DFT results

Compound; Symmetry; Method; Remark; D(E) averaged from about 0.4 eV below to about 0.4 eV above EF [states/eV per atom]; Spin polarization ratio near the Fermi energy [%]; max. atomic spin moment ms [μ_B]; Enthalpy of mixing ΔH_mix from the F-43m end members CrFe2Al and CrFe2Ga [meV/atom]
cubic Cr4Fe8Al3Ga; No. 215; PBEsol; doubtful; 0.882; -19.40; 2.183; 0.050